Simulation summary

CCSD(T)//ωB97X-D3(BJ) run on gaseous SeHMe, name: hydrido(methyl)selenium (remark: not checked against measurements) finished: adiabatic IP = 8.96 eV
rev-vdW-DF2//r2SCAN+rVV10 run on clean InAs(110), etch step HBr(g) → Br (on 1 In) + H (on 1 As) (HBr splitting its H-Br bond, starting over In and As), 1.57 nm² cell (remark: not checked against measurements) finished: adsorption energy of the unreacted molecule (negative = exothermic) = -0.31 eV, reaction energy ΔE_r from the isolated reactants to the product = -1.25 eV
ωB97X-D3(BJ) run on gas-phase ligand exchange Cu(iPr-amd) + AlH(CH3)2 → CuH + Al(iPr-amd)(CH3)2, iPr-amd: N,N'-diisopropylacetamidinate finished: ΔS of reaction at 1 bar and 298 K = -41.2 J/(mol K), vibrational zero-point term in Δ_rH = 0.3 kJ mol⁻¹
ωB97M-V//ωB97X-D3(BJ) run on gas-phase dissociation GaH2(OSiMe3)⁻ → GaH(OSiMe3) + H⁻ (remark: not checked against measurements) finished: ΔE_diss(0 K) = 2.98 eV
r2SCAN+rVV10 run on greenockite (CdS), Na at the Cd position finished: shortest Na–S separation, defect charge +1 = 2.53 Å, Δr(Na) from the lattice site, q = +1 = 0.65 Å, shortest Na–S separation, defect charge 0 = 2.62 Å, Δr(Na) from the lattice site, q = 0 = 0.06 Å
DFT (r2SCAN) run on HfSi2 (space group Cmcm), vacant Hf site finished: relaxation volume in a 108-site supercell = -7.1 Å3
harmonic transition-state theory on RPBE//rev-vdW-DF2 run on reaction Mo((CH3)3CN)(N(CH3)2)* → Mo((CH3)3CN)* + N(CH3)2* on Mo(321) (remark: a ligand is bound by another atom than usual) finished: decadic logarithm of the forward rate coefficient in s⁻¹ at 200 °C = 3.9, decadic logarithm of the forward rate coefficient in s⁻¹ at 300 °C = 5.6, decadic logarithm of the forward rate coefficient in s⁻¹ at 400 °C = 6.8
DFT (r2SCAN) run on amorphous In-Ga-Zn oxide (In:Ga:Zn = 3:1:2), In atom (bonded to 5 O at 2.05 to 2.32 Å), defect-free, quenched sample 1 (remark: such values missed their lab check, which had only other elements; a learned potential made the glass) finished: ¹¹⁵In NQCC (C_Q) = -429 MHz, asymmetry parameter of the nuclear quadrupole interaction = 0.34
B2GP-PLYP-D3(BJ)//ωB97X-D3(BJ) run on gas-phase dissociation SH(OiPr) → S(OiPr) + H (remark: not checked against measurements) finished: bond dissociation energy at 0 K = 3.10 eV
r2SCAN-D4//PBE0-D3(BJ) run on gaseous PtCl2 (remark: spin-orbit coupling is treated only roughly) finished: E(BS singlet) − E(triplet) = 24.1 kJ mol⁻¹
DFT (r2SCAN) run on amorphous InGaZnO4, O atom (bonded to 1 In, 2 Ga and 1 Zn; 3.46 Å from the defect) at interstitial H (charge -1; as a hydroxyl; nearest metals Zn at 2.4 Å, Zn at 2.5 Å, Ga at 2.5 Å, Ga at 2.5 Å and In at 2.8 Å) (remark: not checked against measurements; a learned potential made the glass; metals trap two of the electrons, and in HSE06 such forms are almost never as stable as charge +1; without the cell's charged background, about 0.2 eV higher per unit of positive charge; with the core hole its sign may differ) finished: ΔE_B(O 1s, initial state) with respect to the pristine-film O average = 0.31 eV, O 1s binding energy shift in the initial-state approximation, relative to the same atom without the defect = 0.00 eV
DFT (r2SCAN) run on TaP (space group I41md), free-standing 1.09 nm thick (112) film, 10 atomic layers, unlike faces with the top one Ta-terminated (remark: not checked against measurements; magnetic here, unlike the bulk, perhaps spuriously) finished: energy per atom relative to the bulk crystal at 0 K = 0.424 eV atom⁻¹, effective surface energy γ_eff at 0 K (excess energy per nominal area) = 2.34 J m⁻²
HSE06 on r2SCAN+rVV10 geometries run on HfO2:Ti (Pca2₁, Ti on 3.12% of cation sites), stress-free, one quasi-random Hf31TiO64 cell, lowest unconstrained path found for polarization reversal in 32 formula units (remark: not checked against measurements) finished: polarization reversal barrier = 70.6 meV per formula unit
LAK + defect scattering theory run on Os2Al3 (space group I4/mmm), vacant Os site (remark: not checked against measurements; spin-orbit coupling would change it) finished: average residual resistivity per at.% over crystal directions, dilute limit = 32.9 μΩ cm per at.%
ωB97M-V/SMD//B3LYP-D4 run on intermediate 2 of the aqueous Ga(OH)2(H2O)-PH2 + HF reaction (Ga-P bond breaking, cluster model of GaP), 2 further explicit waters, etchant at 1 mol/L, a path on which the metal first binds the new group; at this point: with the bond whole and a new group other than water on the metal finished: Wiberg bond index of the Ga–P bond to the leaving group = 0.46, IAO atomic charge at the Ga centre = 1.25 e, IAO-derived partial atomic charge on the P being displaced = 0.24 e, Ga–F Wiberg index for the newly created bond = 0.53
B2GP-PLYP-D3(BJ)//ωB97X-D3(BJ) run on gas-phase dissociative electron attachment e⁻ + Si(O)MeF → SiOF + CH3⁻ (remark: not checked against measurements) finished: 0 K thermochemical threshold energy = 3.75 eV
rev-vdW-DF2//r2SCAN+rVV10 run on a-SiO2, surface OH number density = 4.1 per nm², etch step (*O)3Si(OH) + HF(g) → (*O)2SiF(OH) + *OH (HF breaking the Si-O back bond, with a neighbouring group of the surface as the proton's relay), at a site where one Si atom starts bonded to O at 1.60, O at 1.63, O at 1.64, O at 1.64 Å, 1.45 nm² cell (remark: not checked against measurements; one patch of a glass that a learned potential made; one site of one small amorphous model; the surface is metastable, as it has a lower form) finished: adsorption energy of the unreacted molecule (negative = exothermic) = -0.56 eV
DFT-PBEsol run on polar Pca2₁ phase of HfO2 with 3.12 cat.% Ca and compensating vacancies on 1.56% of O sites, (111) film at +3% biaxial strain, one quasi-random Hf31CaO63 cell, single domain, axis 1 the long one and 3 along the polarization as counted from fluorite (remark: not checked against measurements; functionals disagree widely) finished: substrate-clamped piezoelectric constant d33,f in the out-of-plane direction = 4.08 pm/V
r2SCAN + transition-state theory run on V_O in amorphous In-Ga-O (In:Ga = 1:2 at. ratio), 180-atom sample no. 6 (remark: a learned potential made the glass; not checked against measurements; corrected for the glass's own relaxation) finished: common logarithm of the defect's effective diffusion coefficient in cm² s⁻¹, 100 °C, E_F = E_C, trapping at charge 0 included = -22.2, common logarithm of the defect's effective diffusion coefficient in cm² s⁻¹, 200 °C, E_F = E_C, trapping at charge 0 included = -17.5, common logarithm of the defect's effective diffusion coefficient in cm² s⁻¹, 300 °C, E_F = E_C, trapping at charge 0 included = -14.4, common logarithm of the defect's effective diffusion coefficient in cm² s⁻¹, 400 °C, E_F = E_C, trapping at charge 0 included = -12.3
r2SCAN-D4//ωB97X-D3(BJ) run on gaseous Mo(iPrCp)⁺, triplet, rearranged, cation of: (isopropylcyclopentadienyl)molybdenum (remark: the singlet is spin-contaminated, so the true gap is probably about twice this) finished: singlet–triplet electronic energy gap (E_S − E_T) = 0.38 eV
RPBE//rev-vdW-DF2 run on BBB* on Si-terminated NiSi2(111) (remark: the same calculation in rev-vdW-DF2 missed its lab check; the surface itself rearranges) finished: formation energy referenced to gas-phase BH3 and H2 = 0.00 eV
LAK ΔSCF on r2SCAN geometries run on Mo(110)–monoclinic HfO2(010)–Mo(110) junction with O added at an areal density of 5.6 nm⁻², mean line of the regular Mo atoms inside the electrode in a stack (remark: one small model of the interface) finished: E_B(Mo 3d5/2) relative to E_F, calibrated to one measured peak = 228.19 eV
ωB97M-V//ωB97X-D3(BJ) run on gaseous Ir(OH)2, name: dihydroxoiridium (remark: not checked against measurements) finished: anion VDE = 2.04 eV
DFT (r2SCAN) run on CoSi2 (space group Fm-3m), Cl on Co's site (remark: not checked against measurements) finished: relative formation energy of Cl (most stable site = 0) under extreme Co-rich conditions, at which a native defect forms at no energy cost = 0.21 eV, relative formation energy of Cl (most stable site = 0) under extreme Si-rich conditions, at which a native defect forms at no energy cost = 0.00 eV, formation energy above that of the most favorable Cl site, for chemical potentials at the middle of their allowed range = 0.00 eV
LAK run on L10 PdHg, r2SCAN structure finished: Sharvin conductance per unit area through the (001) plane = 0.729 ×10¹⁵ S/m², Sharvin conductance per unit area through the (100) plane = 0.589 ×10¹⁵ S/m², Sharvin conductance per unit area through the (110) plane = 0.490 ×10¹⁵ S/m², Sharvin conductance per unit area through the (101) plane = 0.588 ×10¹⁵ S/m², Sharvin conductance per unit area through the (111) plane = 0.571 ×10¹⁵ S/m²
PBEsol ΔSCF on r2SCAN geometries run on 4H-SiC (space group P63mc), P on Si's site next to a vacancy of C, 4H polytype, charge +1, on the C site with 4 Si at 1.88 to 1.90 Å and the Si site with 4 C at 1.89 to 1.90 Å, atom: P with 3 C at 1.86 Å, part of the defect (remark: such values missed their lab check, which had only other elements) finished: P 2p core-level shift with respect to P_Si in the +1 charge state = -1.80 eV
B3LYP-D4/C-PCM run on first transition state in the aqueous cleavage of the B-N bond of B(OH)2-NHBH2 (a cluster model of boron nitride) by OH⁻, 3 further explicit waters, etchant at 1 mol/L, associative path; at this point: B-O forms and H transfer finished: r(B–N_leaving) = 1.493 Å, magnitude of the imaginary wavenumber = 257 cm^-1, bond-forming B–O distance = 1.984 Å, angle between the forming bond and the leaving-group bond = 100 °
r2SCAN+rVV10//rev-vdW-DF2 run on Ti(CH3CH(CH2)CH3)Cl3* → Ti(CH3C(CH2)CH3)Cl3* + H* on the Al-terminated Al3Ti(110) surface (remark: the same calculation in rev-vdW-DF2 missed its lab check; may include the slab's own magnetism; further bonds break past the saddle) finished: transition-state energy relative to the adsorbed reactant = 0.68 eV
RPBE//rev-vdW-DF2 run on the reaction Ta(C2H5)Cl4* + H* → TaCl4* + C2H6* on Al-terminated Al3Ta(110) (remark: this method puts whole depositions too far uphill; the program warned about an electronic state) finished: Δ_rE for separately adsorbed species = -1.67 eV
PBE0-D3(BJ) run on gas-phase reaction Rh(C5Me5)(cod) + NH3 → Rh(NH2)(cod) + C5Me5H, cod: 1,5-cyclooctadiene (remark: not checked against measurements) finished: 298 K reaction enthalpy = 217.6 kJ mol⁻¹, reaction entropy ΔS_r (298 K, 1 bar) = 53 J/(mol K)
ωB97M-V//ωB97X-D3(BJ) run on gas-phase dissociative electron attachment e⁻ + WO(OMe)2 → WO(OMe) + OCH3⁻ (remark: not checked against measurements) finished: 0 K thermochemical threshold energy = 3.45 eV
PBEsol with a finer k-mesh on r2SCAN+rVV10 geometries run on a shorted capacitor of wurtzite AlN (0001) between Pt(111) electrodes, 12 cation planes thick, fcc Pt strained to fit the film, abrupt single-domain model (remark: the same calculation in r2SCAN+rVV10 missed its lab check; an electrode reconstructed; includes any change in the interface's bonding) finished: ΔΦ_B for electrons (P away from electrode − P toward electrode) = 0.04 eV